First-principles data

[r2SCAN meta-GGA] Ti₂VO₄(010) surface (space group Fdd2): vacuum work function = 3.59 eV